Within DFT (r2SCAN), P substituting for Si at the C-core basal-plane 30° Shockley partial in silicon carbide (#186) (4H polytype, Burgers vector 1/3⟨1-100⟩, line along ⟨11-20⟩, glide plane (0001), core structure: glide set, with its core atoms paired along the line, one defect per 12.3 Å of line) (remark: not checked against measurements) is found to have an ε(+1/0) − E_VBM,bulk at the core of 1.11 eV and an ε(0/-1) − E_VBM,bulk at the core of 1.52 eV. Within binary-encounter-Bethe (BEB) theory on Hartree-Fock orbitals with an ωB97M-V threshold, gaseous Sn(OAc) (name: (acetato)tin) (remark: not checked against measurements) is found to have a Maxwellian-averaged ionization rate coefficient at an electron temperature of 2 eV of 1.1e-15 m³/s, a Maxwellian-averaged ionization rate coefficient at an electron temperature of 3 eV of 5.1e-15 m³/s, a Maxwellian-averaged ionization rate coefficient at an electron temperature of 5 eV of 2.2e-14 m³/s and a Maxwellian-averaged ionization rate coefficient at an electron temperature of 10 eV of 8.6e-14 m³/s. Within r²SCAN+rVV10 with PBEsol's Born charges and ε∞, the rutile phase of TiO2 ((110) film strained 25% of the way to the lattice of SnO2, space group Imma, the ideal rutile cell's axes a ≤ b, single domain at 0 K and fixed strain) (remark: this method missed its lab check; functionals disagree on whether it's polar; its symmetry isn't settled; undoped rutile TiO2 comes out much too soft) is found to have a cross-plane relative permittivity εr from the D–E chord between ±1 MV/cm of 163, a P(1 MV/cm) − P(0) along the film normal of 14.35 μC cm⁻² and an energy-storage density W at 1 MV/cm normal to the film of 6.45 J/cm³. Hf(NO3)4 adsorbed on amorphous HfO2 film surface with an areal OH density of 6.7/nm² (lateral cell area: 1.19 nm²) was studied in transition-state theory on HSE06-D3(BJ)//r²SCAN+rVV10 (remark: not checked against measurements; a lower, reacted state exists; one patch of a glass that a learned potential made), where its Arrhenius parameter Ea of molecular desorption at 250 °C equals 2.36 eV, its common logarithm of k_des in s⁻¹ for the molecularly adsorbed species leaving intact at 150 °C equals -7.5, its common logarithm of k_des in s⁻¹ for the molecularly adsorbed species leaving intact at 250 °C equals -2.1, its common logarithm of k_des in s⁻¹ for the molecularly adsorbed species leaving intact at 350 °C equals 1.5 and its common logarithm of k_des in s⁻¹ for the molecularly adsorbed species leaving intact at 450 °C equals 4.2. Within rev-vdW-DF2//r²SCAN+rVV10, tetrakis(dimethylamido)molybdenum adsorbed on a full inhibitor layer of acetic acid (bound by AcOH + NH2* → C2H3O2* + NH3; 4.3 per nm²), less one molecule per cell, on amorphous Si3N4 with 4.3 NH2 and 4.3 NH per nm² (1.16 nm² cell) (remark: not checked against measurements; one patch of a glass that a learned potential made; the slab has a lower form) is found to have an adsorption energy for molecular (undissociated) adsorption, negative if favourable of -0.67 eV. missing oxygen atom in amorphous In-Ga-Zn oxide with In, Ga and Zn in the atomic ratio 1:1:2 (N = 162 atoms, sample 4, EF − E_CBM = 0, with respect to ½O2) was studied in DD-PBE0 (remark: a learned potential made the glass; not checked against measurements), where its defect formation energy at the lowest-energy site, q = +2 equals 3.40 eV and its defect formation energy at the lowest-energy site, q = 0 equals 2.36 eV. the gas-phase dissociative electron attachment e⁻ + C2HF3 → CF2=CH + F⁻ (parent molecule: trifluoroethylene) was studied in B2GP-PLYP-D3(BJ)//ωB97X-D3(BJ) (remark: not checked against measurements), where its thermodynamic energy threshold E_thr at 0 K equals 1.72 eV. Within rev-vdW-DF2//r²SCAN+rVV10, the reaction H* + H* → H2(g) (recombinative desorption) at the two atoms of the upper terrace's last dimer (Si-H and Ge-H) on otherwise adsorbate-free Si(001)-(2×1) slab containing rebonded SB steps (4.73 nm² slab cell) (remark: not checked against measurements; a structure isn't fully relaxed; its electronic state is in doubt; the steps were kept buckled, though a level form with spins is lower in some methods) is found to have a ΔEr to the adsorbed product state, prior to desorption of 1.41 eV. Within PBEsol ΔSCF on HSE06 geometries, a Hf atom (bonded to 6 O at 1.97 to 2.68 Å; 3.1 Å into the amorphous HfSiO4 from the interface) in a stack of HfSiO4 on Si(001) (remark: atoms' shifts narrowly missed their lab check; one small model of the interface; the frozen core made Hf's shifts 21% too large in test molecules) is found to have a Hf 4f chemical shift from the average binding energy in the bulk-like region of the amorphous HfSiO4 of -0.51 eV, an initial-state ΔBE(Hf 4f) vs. mean line in the a-HfSiO4 interior of -0.31 eV and a final-state term of ΔEB(Hf 4f) relative to the mean line inside the a-HfSiO4 of -0.20 eV. a single W adatom at a B step (with a triangular microfacet) of Pt(111) was studied in r²SCAN+rVV10 (remark: this method missed its lab check on barriers; the adatom is metastable, as it's lower once it enters or rearranges the surface; the slab's magnetism may be an artefact), where its hopping activation energy on the upper side of the step, on the terrace equals 0.342 eV, its hopping activation energy along the base of the step equals 0.627 eV, its downhill hopping barrier across the step, from the upper edge equals 1.171 eV, its additional step-edge barrier for hopping down, taken as descent saddle energy minus terrace saddle energy equals 0.892 eV, its Eex for descent of the step (from the upper edge) equals 0.173 eV and its ES barrier for descent by exchange, E_saddle(step) − E_saddle(terrace) equals -0.106 eV. An O atom (bonded to 1 In and 3 Zn; 3.48 Å from the defect) at an O vacancy holding one H (charge -1; as H on metal; the missing O was bonded to 3 In and 1 Zn; nearest metals In at 1.7 Å, In at 2.1 Å, In at 2.5 Å, In at 2.7 Å and Zn at 3.7 Å) in a-In–Ga–Zn–O with cation ratio In:Ga:Zn = 3:1:2 was studied in DFT (r2SCAN) (remark: not checked against measurements; a learned potential made the glass; it may ionize in a larger cell; metals trap two of the electrons, and in HSE06 such forms are almost never as stable as charge +1; without the cell's charged background, about 0.2 eV higher per unit of positive charge; with the core hole its sign may differ), where its initial-state contribution to the O 1s binding energy shift from the average over O atoms in the defect-free film equals 0.04 eV and its O 1s binding energy shift without final-state effects, relative to the same atom in the absence of the defect equals -0.21 eV. Ru self-diffusion along the (20-21)[1-210] symmetric tilt grain boundary in hcp Ru was studied in RPBE (remark: the same calculation in r2SCAN missed its lab check; may depend on the cell's width), where its activation energy in the easiest direction minus the bulk value equals -2.14 eV.